{"formula": "MnGeO3 ilmenite", "xc": "r2SCAN meta-GGA", "lowest ω_opt(Γ) (< 0 if imaginary) [cm-1]": 157.0}
{"formula": "intermetallic W5Mo4", "sg": "I4/mmm", "case": "-3% biaxial strain in (100), no Poisson relaxation", "xc": "EAM (force field)", "lowest ω_opt(Γ) (< 0 if imaginary) [cm-1]": 118.0}
{"formula": "tantalum oxide Ta2O5", "sg": "Cmmm", "case": "+4.5% [001]/[100] shear strain", "xc": "r2SCAN meta-GGA", "lowest ω_opt(Γ) (< 0 if imaginary) [cm-1]": -34.90, "orientationally averaged electronic relative permittivity εr,∞": 4.896, "polarization-averaged long-wavelength refractive index": 2.213, "expt.": "unstrained Ta2O5 (phase not stated): electronic permittivity 4.84 (refractive index squared), refractive index 2.27 (at 488 nm)"}
{"formula": "In2AlGaS4", "sg": "I-42m", "xc": "HSE06 hybrid DFT", "lowest ω_opt(Γ) (< 0 if imaginary) [cm-1]": 45.30}
{"formula": "B2 CoFe", "case": "under biaxial strain of +1.2% in the (110) plane", "xc": "HISS", "lowest ω_opt(Γ) (< 0 if imaginary) [cm-1]": 268.6}
{"formula": "Mg4AsPN6", "sg": "Cm", "xc": "r2SCAN meta-GGA", "lowest ω_opt(Γ) (< 0 if imaginary) [cm-1]": 217.2, "orientationally averaged electronic relative permittivity εr,∞": 4.178, "polarization-averaged long-wavelength refractive index": 2.044}
{"formula": "Ca2Rh3Ni2B4", "sg": "Fmmm", "xc": "GGA-PBEsol", "lowest ω_opt(Γ) (< 0 if imaginary) [cm-1]": 103.9, "λ": 0.248, "electronic mean free path at T = 300 K [nm]": 9.821}
{"formula": "barium tungsten fluoride BaWF6", "sg": "P312", "xc": "GGA-PBEsol", "lowest ω_opt(Γ) (< 0 if imaginary) [cm-1]": 10.49}